DFT results

When the reaction BuNH2 → C4H10N* + H* (by C-H scission, on the surface's metal atoms; BuNH2 = butylamine) on bare TiN(100) (1.16 nm² cell) is calculated with RPBE//r2SCAN+rVV10 (remark: r2SCAN+rVV10 missed its lab check on barriers), the E<sub>TS</sub> − E<sub>IS</sub>, with the adsorbed state as initial state (IS) is 2.02 eV and the E<sub>TS</sub> relative to the separated reactants is 1.98 eV.